Simulation summary

HISS gives Ba₂SeH₂ (I4/mmm) a frequency of the lowest Γ-point optical mode (negative values denote imaginary frequencies) of 73.41 1/cm.

PBEsol predicts that Sr₂AlO₄ (I4/mmm) has an elastic stiffness constant C44 of 54.81 GPa, a ν (Hill average) of 0.288, a polycrystalline longitudinal sound velocity of 6.380 km/s, a polycrystalline transverse sound velocity of 3.483 km/s and a ΘD (elastic) of 496.5 K.

PBEsol gives Ag₂ScInS₄ (I-4) an average high-frequency dielectric constant of 7.161 and a long-wavelength index of refraction (isotropic average) of 2.676.

r²SCAN predicts that face-centered cubic gold has a unit-cell parameter a of 4.124 Å, a ρ of 18.65 g/cm³, a ⟨dNN⟩ of 2.916 Å and an average distance d_avg from Au to the 12 nearest atoms of 2.916 Å. In the lab, it shows a = 4.079 Å (fcc, 298 K, X-ray diffraction) and a density of 19.3 g/cm³ (fc cubic, 293 K).

HSE06 predicts that SnMg₃O₄ (P-4m2) has a ρ of 3.928 g/cm³, a ⟨dNN⟩ of 2.029 Å, a unit-cell parameter a of 3.316 Å, a lattice constant c of 9.826 Å and a mean distance between the tin site and the 4 closest atoms of 2.318 Å.

PBEsol gives BaMg₂As₂ (Fddd) an energy relative to the I4/mmm phase of 41.26 meV per atom.

optB88-vdW gives Sn₆SiC (P3m1) (remark: without LO-TO splitting) a maximum zone-center phonon frequency (no LO-TO splitting) of 487 1/cm.

RPA@r²SCAN predicts that NiGaSn (F-43m) has a formation energy per atom of -0.3 eV per atom.

HSE06 gives ScRhZnCd₃ (R3m) (remark: doubtful: the cell and its end members may not have kept one structure) an energy of mixing ΔE_mix (reference states: ScRhZn₄ and ScRhCd₄, both in space group F-43m) of 28.54 meV per atom.

PBEsol gives HfScAu₈Zn₂ (P-1) (at a pressure of 3 GPa) a V/N of 17 Å^3/atom.

PBEsol predicts that ordered Zn₀.₂₅Cd₀.₇₅S (Pm-3m) (remark: doubtful: the cell and its end members may not have kept one structure) has an energy of mixing ΔE_mix (reference states: CdS and ZnS, both in space group Fm-3m) of 38.27 meV per atom.

PBEsol gives LiCu₃TiTe₄ (P-43m) (remark: without LO-TO splitting) a maximum zone-center phonon frequency (no LO-TO splitting) of 339 1/cm.

LDA gives YCu₂Al₃ (P6/mmm) ([0001], [11-20] shear strain component = +4.5%) a calculated bandgap of 0.0 eV.

PBEsol+D3 predicts that Zn₆SeTe₅ (P3m1) has a calculated minimum direct band gap of 0.643 eV.

LDA predicts that ZrNi2Hg3 (P6/mmm) has a formation energy per atom of 0.2 eV per atom.

r²SCAN gives MgAg₂SnS₄ (P-42m) a formation energy per atom of -0.7 eV per atom.

PBEsol predicts that ZrMo3N2 (Amm2) has a V/N of 13 Å^3/atom.

r²SCAN predicts that Ba₂AuTlO₄ (P4/mmm) has a ρ of 7.792 g/cm³, a ⟨dNN⟩ of 2.269 Å, a unit-cell parameter a of 4.241 Å, a lattice constant c of 8.767 Å and a mean distance between the thallium site and the 6 closest atoms of 2.207 Å.

revTPSS predicts that La₄InAgS₈ (F-43m) (remark: doubtful: it includes the strain energy of another functional's geometry) has a formation energy per atom of -1.6 eV per atom.

LDA predicts that ordered CdTe₀.₇₅Se₀.₂₅ (P-43m) has an energy of mixing ΔE_mix (reference states: CdTe and CdSe, both in space group F-43m) of 10.19 meV per atom.

r²SCAN gives RbNiAsF6 (P3) (remark: doubtful) an electron effective mass of 7.92 m₀.

r²SCAN predicts that SrPdP (I41md) has a density of states within about 0.2 eV of the Fermi energy of 0.424 states/eV per atom.

PBEsol predicts that CdNbIr₂ (P4/mmm) has a ΘD (elastic) of 293.2 K.

mBEEF predicts that B₇N₆Sb (R3m) has a V/N of 8 Å^3/atom.